Simulation summary

* peroxide O-O bond arising from self-trapping of holes (net charge +2) in amorphous In-Ga-Zn-O with [In]:[Ga]:[Zn] = 5:1:3, charge +2, as a peroxide ion, with O bonded to Ga at 1.93 Å, Zn at 2.18 Å, and O bonded to Zn at 2.04 Å, Zn at 2.07 Å, Zn at 2.26 Å: DFT-r2SCAN (remark: a learned potential made the glass) internuclear separation of the bonded O–O pair 1.507 angstrom, highest harmonic frequency from a partial Hessian of the defect atoms only 814 cm⁻¹, average net Bader charge on that O -0.71 e
* CH3C(C)O* dissociation into CH3CO* and C* on Ir(111): RPBE//rev-vdW-DF2 (remark: not checked against measurements) energy of reaction with all species adsorbed separately 0.12 eV
* Rh(NH2)⁺ + NH2 + 2e⁻ channel in electron ionization of gas-phase Rh(NH2)2: r²SCAN-D4//ωB97X-D3(BJ) (remark: not checked against measurements) 0 K thermochemical limit for the reaction 10.33 eV
* CaZn11 [I4_1/amd], r2SCAN-optimized geometry: DFT-HSE06 ballistic-limit conductance per cross-sectional area, current crossing the (001) plane 0.287 ×10¹⁵ S/m², ballistic-limit conductance per cross-sectional area, current crossing the (100) plane 0.333 ×10¹⁵ S/m², ballistic-limit conductance per cross-sectional area, current crossing the (110) plane 0.326 ×10¹⁵ S/m², ballistic-limit conductance per cross-sectional area, current crossing the (101) plane 0.313 ×10¹⁵ S/m², ballistic-limit conductance per cross-sectional area, current crossing the (111) plane 0.321 ×10¹⁵ S/m²
* unsupported 6-cation-layer ZrO2 (100) slab cleaved from the monoclinic P21/c phase, after adsorption of 2 NH3 per 28 Å² on each of the two surfaces: PBEsol on r²SCAN+rVV10 geometries (remark: not checked against measurements) specific surface energy (mean of both faces, relative to the crystal and free NH3 at 0 K) 0.33 J/m2, energy above the monoclinic bulk (space group P21/c), with NH3 referenced to the free molecule at 0 K 95.0 meV per cation, integral adsorption energy per NH3, starting from the uncovered film (negative for exothermic uptake) -1.095 eV
* CH3CHC adsorbed on the (10-12) facet of TaSi2 with Si as the terminating layer: r²SCAN+rVV10//rev-vdW-DF2 (remark: the same calculation in rev-vdW-DF2 missed its lab check) formation energy relative to CH4(g) and H2(g) 2.57 eV
* monoclinic gallia, tellurium on the oxygen site (Te_O), O site type: 3 × Ga at mean 1.91 Å, spin polarization 1 μB at q = +3 and 0 μB at q = +2: DD-r²SCAN (remark: one charge is never the lowest (negative U); such values missed their lab check) emission linewidth at 0 K for electron capture by the +3 charge state 0.48 eV
* NH2 + bare rutile TiO2(110) system, 0.87 intact molecules per nm²: HSE06-D3//r²SCAN+rVV10 (remark: not checked against measurements; depends on the slab's thickness) adsorption energy (negative if bound) -1.22 eV